With CCSD(T)//ωB97X-D3(BJ), we obtain for gaseous GeCl4 (name: germanium tetrachloride) a VIE of 12.12 eV.